{"compound": "cubic VH", "space_group": "#225", "system": "lattice fixed to that of NiH", "method": "GGA-PBEsol", "remark": "without LO-TO splitting", "top optical phonon [cm-1]": 1371}
{"compound": "orthorhombic HfF2I2", "space_group": "#65", "method": "PBE+D3(BJ)", "remark": "without LO-TO splitting", "top optical phonon [cm-1]": 426}
{"compound": "trigonal MgZnO2", "space_group": "#156", "system": "under biaxial strain of +1.5% in the (0001) plane", "method": "DFT-LDA", "remark": "without LO-TO splitting", "top optical phonon [cm-1]": 543}
{"compound": "cubic RbBiO3", "system": "lattice fixed to that of CsBiO3", "method": "PET-OMAD-S (machine-learned potential)", "remark": "without LO-TO splitting", "top optical phonon [cm-1]": 425}